Simulation summary

According to DD-PBE0 on HSE06 geometries, Zr on Si's site next to interstitial Cu in alpha-quartz SiO2 [P3221] (charge 0, spin 1/2, about C1 symmetry, nucleus: O with 1 Si at 1.59 Å and 1 Zr at 1.99 Å, 2.69 Å from the atom with the most spin) (remark: this charge is never the stable one) has an a_iso(¹⁷O) of -29.8 MHz, an axial component of the ¹⁷O hyperfine tensor, (A∥ − A_iso)/2 of -12.5 MHz, an oxygen-17 quadrupole coupling constant (QCC) of -2.90 MHz and a ∫(ρ↑ − ρ↓) dV over the atom's Voronoi cell of 0.092 electrons.

At the r²SCAN on HSE06 geometries level, substitutional vanadium on the Zr site in baddeleyite (ZrO2) (charge -1, spin 1, about C1 symmetry, nucleus: O with 2 Zr at 2.03 to 2.11 Å and 1 V at 2.05 Å, 2.05 Å from the atom with the most spin) (remark: in a test radical the isotropic part was over 25% off the all-electron value) shows an a_iso(¹⁷O) of 0.95 MHz and an axial component of the ¹⁷O hyperfine tensor, (A∥ − A_iso)/2 of 1.14 MHz.

At the DD-PBE0 on HSE06 geometries level, substitutional Ir on the Ti site in tetragonal SrTiO3 [I4/mcm] (charge +1, spin 1, about C1 symmetry, nucleus: O with 1 Ti at 1.94 Å, 1 Ir at 1.98 Å and 2 Sr at 2.68 to 2.69 Å, 1.98 Å from the atom with the most spin) (remark: some of the distortion may be the host's own) shows an a_iso(¹⁷O) of -0.74 MHz, an axial component of the ¹⁷O hyperfine tensor, (A∥ − A_iso)/2 of -3.98 MHz, an oxygen-17 quadrupole coupling constant (QCC) of -5.45 MHz and a ∫(ρ↑ − ρ↓) dV over the atom's Voronoi cell of 0.047 electrons.

According to PBEsol on HSE06 geometries, substitutional B on the Mg site complexed with substitutional B on the Mg site in B1 MgO (charge +1, spin 1/2, about C2 symmetry, nucleus: O with 1 B at 1.49 Å and 5 Mg at 2.10 to 2.38 Å, 1.49 Å from the atom with the most spin, mean of 2 alike) (remark: this charge is never the stable one) has an a_iso(¹⁷O) of -19.1 MHz, an axial component of the ¹⁷O hyperfine tensor, (A∥ − A_iso)/2 of -9.38 MHz, an oxygen-17 quadrupole coupling constant (QCC) of -4.17 MHz and a ∫(ρ↑ − ρ↓) dV over the atom's Voronoi cell of 0.056 electrons.

At the hybrid DFT (HSE06) level, substitutional vanadium on the Ge site in rutile GeO2 (charge 0, spin 1/2, about D2h symmetry, nucleus: O with 2 Ge at 1.88 Å and 1 V at 1.92 Å, 1.92 Å from the atom with the most spin, mean of 2 alike) shows an a_iso(¹⁷O) of 4.48 MHz, an axial component of the ¹⁷O hyperfine tensor, (A∥ − A_iso)/2 of 0.80 MHz, an oxygen-17 quadrupole coupling constant (QCC) of 6.21 MHz, a ηQ of 0.23, a ∫(ρ↑ − ρ↓) dV over the atom's Voronoi cell of -0.013 electrons and a Ns↑ − Ns↓ in the atom's PAW sphere of -0.001 electrons.

At the r²SCAN on HSE06 geometries level, substitutional Zn on the Al site complexed with substitutional Zr on the Al site in sapphire (Al2O3) (charge +1, spin 1/2, about C1 symmetry, nucleus: O with 3 Al at 1.86 to 2.02 Å, with the most spin) (remark: in a test radical the isotropic part was over 25% off the all-electron value) shows an a_iso(¹⁷O) of -76.4 MHz and an axial component of the ¹⁷O hyperfine tensor, (A∥ − A_iso)/2 of -91.2 MHz.

At the r²SCAN on HSE06 geometries level, substitutional Mn on the Hf site in HfZrO4 [Pc] (polar orthorhombic phase, Hf and Zr in alternate (001) planes, charge -2, spin 5/2, about C1 symmetry, nucleus: O with 2 Zr at 1.97 to 2.07 Å and 1 Mn at 2.21 Å, 2.21 Å from the atom with the most spin, mean of 2 alike) (remark: in a test radical the isotropic part was over 25% off the all-electron value) shows an a_iso(¹⁷O) of -8.02 MHz and an axial component of the ¹⁷O hyperfine tensor, (A∥ − A_iso)/2 of -1.14 MHz.

At the hybrid DFT (HSE06) level, substitutional Ag on the Zn site complexed with substitutional Li on the Zn site in wurtzite ZnO [P63mc] (charge -1, spin 1/2, about Cs symmetry, nucleus: O with 2 Zn at 1.92 Å, 1 Ag at 2.02 Å and 1 Li at 2.09 Å, 2.02 Å from the atom with the most spin) shows an a_iso(¹⁷O) of -26.8 MHz, an axial component of the ¹⁷O hyperfine tensor, (A∥ − A_iso)/2 of -42.4 MHz, an oxygen-17 quadrupole coupling constant (QCC) of -4.82 MHz, a ηQ of 0.72, a ∫(ρ↑ − ρ↓) dV over the atom's Voronoi cell of 0.257 electrons and a Ns↑ − Ns↓ in the atom's PAW sphere of 0.005 electrons.

At the r²SCAN on HSE06 geometries level, substitutional C on the O site complexed with substitutional Ti on the Hf site in ferroelectric orthorhombic HfO2 (charge -1, spin 1/2, on the O site with 3 Hf at a mean 2.10 Å, about C1 symmetry, nucleus: O with 3 Hf at 2.08 to 2.18 Å and 1 Ti at 2.38 Å, 2.79 Å from the atom with the most spin) (remark: this charge is never the stable one; the electron may be partly the host's own; in a test radical the isotropic part was over 25% off the all-electron value) shows an a_iso(¹⁷O) of -21.1 MHz and an axial component of the ¹⁷O hyperfine tensor, (A∥ − A_iso)/2 of -4.66 MHz.

According to r²SCAN on HSE06 geometries, Ga on Sn's site next to a vacancy of O in rutile SnO2 [P42/mnm] (charge +2, spin 1/2, about Cs symmetry, nucleus: O with 1 Ga at 2.19 Å and 2 Sn at 2.20 to 2.21 Å, with the most spin) (remark: in a test radical the isotropic part was over 25% off the all-electron value) has an a_iso(¹⁷O) of -92.0 MHz and an axial component of the ¹⁷O hyperfine tensor, (A∥ − A_iso)/2 of -113 MHz.

According to hybrid DFT (HSE06), substitutional Ge on the Hf site in HfSiO4 [I41/amd] (charge +1, spin 1/2, about C1 symmetry, nucleus: O with 1 Si at 1.67 Å and 1 Hf at 2.16 Å, with the most spin) has an a_iso(¹⁷O) of -48.2 MHz, an axial component of the ¹⁷O hyperfine tensor, (A∥ − A_iso)/2 of -115 MHz, an oxygen-17 quadrupole coupling constant (QCC) of -12.6 MHz, a ηQ of 0.67, a ∫(ρ↑ − ρ↓) dV over the atom's Voronoi cell of 0.737 electrons and a Ns↑ − Ns↓ in the atom's PAW sphere of 0.011 electrons.

According to DD-PBE0 on HSE06 geometries, substitutional Ge on the Y site complexed with substitutional Si on the Y site in cubic Y2O3 (charge +1, spin 1/2, on the Y site with 6 O at a mean 2.28 Å and the Y site with 6 O at a mean 2.28 Å, about C1 symmetry, nucleus: O with 3 Y at 2.17 to 2.24 Å, 2.59 Å from the atom with the most spin, the higher in isotropic coupling's size of 2 such) (remark: this charge is never the stable one) has an a_iso(¹⁷O) of -45.2 MHz, an axial component of the ¹⁷O hyperfine tensor, (A∥ − A_iso)/2 of -11.0 MHz, an oxygen-17 quadrupole coupling constant (QCC) of -2.06 MHz and a ∫(ρ↑ − ρ↓) dV over the atom's Voronoi cell of 0.082 electrons.

At the PBEsol on HSE06 geometries level, substitutional Sr on the La site complexed with substitutional Y on the La site in hexagonal La2O3 [P-3m1] (charge 0, spin 1/2, about C1 symmetry, nucleus: O with 1 Y at 2.24 Å, 1 Sr at 2.45 Å, 2 La at 2.45 to 2.68 Å and 1 O at 2.49 Å, 2.49 Å from the atom with the most spin) (remark: a lower, rearranged state exists) shows an a_iso(¹⁷O) of -27.6 MHz, an axial component of the ¹⁷O hyperfine tensor, (A∥ − A_iso)/2 of -54.9 MHz, an oxygen-17 quadrupole coupling constant (QCC) of -6.50 MHz and a ∫(ρ↑ − ρ↓) dV over the atom's Voronoi cell of 0.371 electrons.

At the hybrid DFT (HSE06) level, substitutional Mg on the Ti site complexed with substitutional Mg on the Ti site in rutile TiO2 (charge -1, spin 1/2, about C1 symmetry, nucleus: O with 3 Ti at 1.91 to 2.05 Å, 2.94 Å from the atom with the most spin) (remark: this charge is never the stable one) shows an a_iso(¹⁷O) of -3.48 MHz, an axial component of the ¹⁷O hyperfine tensor, (A∥ − A_iso)/2 of -4.48 MHz, an oxygen-17 quadrupole coupling constant (QCC) of 1.99 MHz, a ηQ of 0.65, a ∫(ρ↑ − ρ↓) dV over the atom's Voronoi cell of 0.024 electrons and a Ns↑ − Ns↓ in the atom's PAW sphere of 0.001 electrons.

According to hybrid DFT (HSE06), substitutional Hf on the Ga site complexed with a Ga vacancy in monoclinic Ga2O3 (charge 0, spin 1, on the Ga site with 4 O at a mean 1.84 Å and the Ga site with 4 O at a mean 1.84 Å, about C2h symmetry, nucleus: O with 4 Ga at 1.88 to 2.10 Å, 2.77 Å from the atom with the most spin, mean of 4 alike) has an a_iso(¹⁷O) of -1.78 MHz, an axial component of the ¹⁷O hyperfine tensor, (A∥ − A_iso)/2 of -2.17 MHz, an oxygen-17 quadrupole coupling constant (QCC) of -2.30 MHz, a ηQ of 0.40, a ∫(ρ↑ − ρ↓) dV over the atom's Voronoi cell of 0.022 electrons and a Ns↑ − Ns↓ in the atom's PAW sphere of 0.001 electrons.